First-principles data

Al₃Ca₃IrSi₂ (101̄0) surface [P6̄2m, no. 189], slab thickness = 11.8 Å / r2SCAN+rVV10 / work function 3.0 eV